Simulation summary

r2SCAN+rVV10 run on InP(110) (clean surface), surface P atom (bonded to 3 In, and to C of the adsorbate; 0.2 Å below the adsorbate-free surface's top heavy atom) beside intact adsorbed hexafluoroacetylacetone (enol), surface concentration Γ = 0.68 nm⁻² finished: length of the shortest phosphorus–indium bond = 2.56 Å, longest P–In bond = 2.62 Å, interatomic distance of the P-C bond (substrate to adsorbate) = 1.97 Å